Simulation summary

Q: What does transition-state theory on rev-vdW-DF2//r2SCAN+rVV10 give for the reaction O-SiH(OH)2* + H2O → O-Si(OH)3* + H2 (co-reactant's ligand exchange; following O-H* + SiH(NMe2)3 → O-SiH(NMe2)2* + HNMe2 and then O-SiH(NMe2)2* + H2O → O-SiH(NMe2)(OH)* + HNMe2 and then O-SiH(NMe2)(OH)* + H2O → O-SiH(OH)2* + HNMe2; the grafted Si is bonded to one O of the surface) on OH-terminated α-cristobalite SiO<sub>2</sub>(101) with 4.9 OH nm⁻² as single silanols (calculated in a cell of 1.63 square nanometers) (remark: r2SCAN+rVV10 missed its lab check on barriers; a higher saddle may lie on the way)?
A: The log10 of the rate constant of crossing the barrier in s⁻¹ (from the adsorbed state, 300 °C) is -1.1 and the log10 of the rate constant of crossing the barrier in s⁻¹ (from the adsorbed state, 400 °C) is 0.9.